Computed values

TiV2Cr (space group P4/mmm, no. 123), neutral Cr-on-Ti antisite (Cr_Ti), calculated in a cell of 32 atoms; HSE06; DOS near EF (about ±0.4 eV) 1.000 states/eV per atom
Ti5Ge3 (space group P63/mcm, no. 193); HSEsol; DOS near EF (about ±0.4 eV) 0.419 states/eV per atom
MoSi2-type Ti2Pd (space group I4/mmm, no. 139), W atom occupying a Pd lattice site (W_Pd), doped with 20% tungsten; GAM; DOS near EF (about ±0.4 eV) 1.093 states/eV per atom
RhNiCu6 (space group P4/mmm, no. 123); PBEsol; DOS near EF (about ±0.4 eV) 0.799 states/eV per atom
Zr2PdSi2 (space group P4/mbm, no. 127), neutral Si self-interstitial (Si_i), calculated in a cell of 40 atoms; HISS; DOS near EF (about ±0.4 eV) 0.235 states/eV per atom
Ni2Cu3Al3 (space group P-62m), neutral Cu vacancy, 24-atom cell; MS-PBEl; DOS near EF (about ±0.4 eV) 0.333 states/eV per atom
Au2SnSb2 (space group R-3m, no. 166); PBEsol; DOS near EF (about ±0.4 eV) 0.488 states/eV per atom
CrAl2 (space group Cmcm); PBEsol; DOS near EF (about ±0.4 eV) 0.512 states/eV per atom; maximum local spin moment 1.825 μB
fcc Au; vdW-DF2; DOS near EF (about ±0.4 eV) 0.287 states/eV per atom
Ca2La2InSnGe4 (space group P2/m, no. 10); PBEsol; DOS near EF (about ±0.4 eV) 0.392 states/eV per atom; La4InSnGe4–Ca4InSnGe4 mixing energy (P4/m endmembers as reference) -15.75 meV per atom
Cr3Ir (space group Pm-3n, no. 223); HSE06; DOS near EF (about ±0.4 eV) 0.875 states/eV per atom
Sr4Au5Ge3 (space group Cm), In substituting for Au (site 4 of 5), 1 in 15; r2SCAN+D3(BJ); DOS near EF (about ±0.4 eV) 0.320 states/eV per atom
Co3Ni3GeSi5 (space group Pmm2, no. 25); PBEsol; DOS near EF (about ±0.4 eV) 0.419 states/eV per atom; spin polarisation near the Fermi level -20.30 %; maximum local spin moment 0.468 μB
CaYAgCu (space group F-43m, no. 216); HSE06; DOS near EF (about ±0.4 eV) 0.606 states/eV per atom
Zr2Pt3NiSi4 (space group P-4m2, no. 115); HSE12; DOS near EF (about ±0.4 eV) 0.196 states/eV per atom
Nb7B6S (space group C2), middle pair; r2SCAN; DOS near EF (about ±0.4 eV) 0.365 states/eV per atom
BaRh2Zn2 (space group I4/mmm), Sr substituting for Ba, 1 in 5; HSE03; DOS near EF (about ±0.4 eV) 0.291 states/eV per atom
Y3Pt2Ni (space group P21/m, no. 11); LDA; DOS near EF (about ±0.4 eV) 0.651 states/eV per atom
Ta7W5 (space group Cmmm, no. 65), neutral Ta vacancy defect (Vac_Ta) (next to 7 Ta and 7 W), calculated in a cell of 24 atoms; r2SCAN; DOS near EF (about ±0.4 eV) 0.841 states/eV per atom
Zr3CoSi3 (space group C2/m, no. 12), neutral Zr vacancy defect (Vac_Zr) (10-fold site), calculated in a cell of 42 atoms; PBEsol; DOS near EF (about ±0.4 eV) 0.546 states/eV per atom
K2NbCl6 (space group P-3m1, no. 164), neutral H interstitial (H_i), calculated in a cell of 27 atoms; rVV10; DOS near EF (about ±0.4 eV) 0.635 states/eV per atom
Sc2BiTe (space group R-3m, no. 166), neutral Te vacancy defect (Vac_Te), calculated in a cell of 28 atoms; r2SCAN; DOS near EF (about ±0.4 eV) 0.587 states/eV per atom
MgCrO3 (space group R-3, no. 148), Sc atom occupying a Cr lattice site (Sc_Cr), substituted fraction x = 1/8; PBEsol; DOS near EF (about ±0.4 eV) 0.473 states/eV per atom; spin polarisation near the Fermi level 100 %; M_tot per cell 13 μB; maximum local spin moment 1.681 μB
BaZn3Ga (space group I4mm, no. 107), neutral Ga vacancy defect (Vac_Ga), calculated in a cell of 25 atoms; r2SCAN; DOS near EF (about ±0.4 eV) 0.460 states/eV per atom